Calculated properties

1. gaseous CoCp(C2Me2)(CO), name: (2-butyne)(carbonyl)(cyclopentadienyl)cobalt: ωB97M-V//ωB97X-D3(BJ) Co 3d character of the vertically ionized orbital 89 %, C 2p character of the vertically ionized orbital 6 %, root-mean-square orbital radius r<sub>rms</sub> of the electron removed by vertical ionization 1.0 Å